Calculated properties

At the r2SCAN meta-GGA level, Mg on Al's site next to N on O's site in theta-Al2O3 in C2/m shows a transition level ε(2+/+) measured from the VBM of -0.34 eV, a transition level ε(+/0) measured from the VBM of 0.53 eV, a transition level ε(0/−) measured from the VBM of 0.98 eV and a transition level ε(−/2−) measured from the VBM of 2.65 eV.
According to r2SCAN with HSE06 band edges, a missing O atom (v_O) in C-type Dy2O3 (remark: 4f levels left out) has a transition level ε(2+/+) measured from the VBM of 2.97 eV, a transition level ε(2+/+) measured down from the CBM of 2.51 eV, a transition level ε(+/0) measured from the VBM of 4.16 eV, a transition level ε(+/0) measured down from the CBM of 1.33 eV, a transition level ε(0/−) measured from the VBM of 5.28 eV and a transition level ε(0/−) measured down from the CBM of 0.21 eV.
At the HSE06 hybrid DFT level, Ag replacing Ca (Ag_Ca) in orthorhombic CaH2 (remark: further charges may be stable) shows a transition level ε(3+/+) measured from the VBM of 1.41 eV, a transition level ε(3+/+) measured down from the CBM of 2.64 eV, a transition level ε(+/−) measured from the VBM of 1.74 eV and a transition level ε(+/−) measured down from the CBM of 2.31 eV.
According to r2SCAN with HSE06 band edges, Al replacing Ge (Al_Ge) in GeTe2O6 in P2_1/c, no. 14 has a transition level ε(0/−) measured from the VBM of 1.31 eV and a transition level ε(0/−) measured down from the CBM of 4.06 eV.
At the HSE06 hybrid DFT level, Li replacing Mg (Li_Mg) in HgMg3S4 in P-43m, no. 215 shows a transition level ε(+/−) measured from the VBM of 1.02 eV and a transition level ε(+/−) measured down from the CBM of 1.96 eV.
At the r2SCAN with HSE06 band edges level, H at an interstitial site (H_i) in pyrochlore Sn2Lu2O7 shows a transition level ε(+/−) measured from the VBM of 3.37 eV and a transition level ε(+/−) measured down from the CBM of 1.04 eV.
At the DD-RSH-CAM level, Cl on O's site in Ba3Al4O9 in P-1 (site 2i at 0.04 0.79 0.37) (remark: further charges may be stable) shows a transition level ε(+/0) measured from the VBM of 6.51 eV, a transition level ε(+/0) measured down from the CBM of 0.96 eV, a transition level ε(0/−) measured from the VBM of 6.71 eV and a transition level ε(0/−) measured down from the CBM of 0.75 eV.
According to HSE06 hybrid DFT, Se replacing Cl (Se_Cl) in Be2Te7Cl6 in Pnnm, no. 58 (site 8h at 0.14 0.15 0.15) has a transition level ε(+/0) measured from the VBM of 0.41 eV, a transition level ε(+/0) measured down from the CBM of 1.39 eV, a transition level ε(0/−) measured from the VBM of 0.47 eV and a transition level ε(0/−) measured down from the CBM of 1.33 eV.
At the HSE06 hybrid DFT level, a H–Si defect pair (H_i–Si_Hf) in ZrHfO4 in Pc, no. 7 (an ordered alloy) shows a transition level ε(+/−) measured from the VBM of 3.61 eV and a transition level ε(+/−) measured down from the CBM of 1.97 eV.
According to r2SCAN+rVV10 with HSE06 band edges, Nd on Cu's site in Cu2MgSnTe4 in I-4 (site 2c at 0 0.5 0.25) (remark: further charges may be stable; 4f levels left out) has a transition level ε(2+/+) measured from the VBM of 0.36 eV, a transition level ε(2+/+) measured down from the CBM of 0.35 eV, a transition level ε(+/0) measured from the VBM of 0.39 eV and a transition level ε(+/0) measured down from the CBM of 0.32 eV.
At the HSE06 hybrid DFT level, a Ga–B defect pair (Ga_Al–B_Al) in 2H-AlN shows a transition level ε(+/0) measured from the VBM of 0.53 eV and a transition level ε(+/0) measured down from the CBM of 5.07 eV.
According to r2SCAN with HSE06 band edges, a missing Al atom (v_Al) in AlPd2Ti2Sb in I-42d, no. 122 has a transition level ε(3+/2+) measured from the VBM of 0.24 eV, a transition level ε(3+/2+) measured down from the CBM of 0.62 eV, a transition level ε(2+/+) measured from the VBM of 0.32 eV, a transition level ε(2+/+) measured down from the CBM of 0.55 eV, a transition level ε(+/0) measured from the VBM of 0.43 eV and a transition level ε(+/0) measured down from the CBM of 0.44 eV.
At the r2SCAN with HSE06 band edges level, Br replacing S (Br_S) in Li4P2S6 in P-3m1, no. 164 (site 6i at 0.23 0.77 0.24) shows a transition level ε(+/0) measured from the VBM of 1.93 eV, a transition level ε(+/0) measured down from the CBM of 1.79 eV, a transition level ε(0/−) measured from the VBM of 2.34 eV and a transition level ε(0/−) measured down from the CBM of 1.39 eV.
According to r2SCAN+rVV10 with HSE06 band edges, Li on Cd's site in Ag2CdSnSeS3 in Cm has a transition level ε(0/−) measured from the VBM of 0.06 eV and a transition level ε(0/−) measured down from the CBM of 1.06 eV.
According to r2SCAN meta-GGA, a Si antisite on the C site (Si_C) in 4H-SiC has a transition level ε(+/0) measured from the VBM of 0.05 eV.
According to r2SCAN+rVV10 with HSE06 band edges, S on As's site in Ba2GeAs2 in P21/c (site 4e at 0.24 0.6 0.66) (remark: further charges may be stable) has a transition level ε(+/−) measured from the VBM of 0.61 eV and a transition level ε(+/−) measured down from the CBM of 0.30 eV.